DFT results

α-cristobalite SiO2(101) with 4.9 single silanols per nm², etch step (*O)2SiF2 + HF(g) + NH3(g) → (*O)SiF3 + *OH + NH3(g) (HF breaking the Si-O back bond, with NH3 as the proton's relay; once the site has reacted with 1 HF), 1.63 nm² cell / ωB97M-V//r2SCAN+rVV10 (remark: r2SCAN+rVV10 missed its lab check on barriers; a higher saddle may lie on the way) / activation barrier (from the adsorbed state): 0.59 eV / transition-state energy (relative to the separated reactants): -0.87 eV / reverse barrier (from an intermediate): 0.52 eV / overall barrier (largest rise from any state to a later one, desorption included): 1.11 eV